{"formula": "MgYAl intermetallic", "sg": "P6₃/mmc", "xc": "OFR2", "heat of formation [eV atom⁻¹]": -0.32}
{"formula": "Ge2N2O", "sg": "Cmc21", "xc": "DFT-PBEsol", "bulk modulus B0 [GPa]": 79}
{"formula": "beryllium mercury cadmium oxide (BeHgCdO₃)", "sg": "Imm2", "xc": "DFT-HSE06", "heat of formation [eV atom⁻¹]": -1.12}
{"formula": "KLiBeTe2", "sg": "P3m1", "xc": "SCAN0", "atomic volume [Å³/atom]": 26.7}